Calculated properties

one Mn adatom on the Ru(0001) surface biaxially compressed by 1.5% | RPBE (remark: not checked against measurements) | minimum activation energy for surface diffusion by hopping 0.139 eV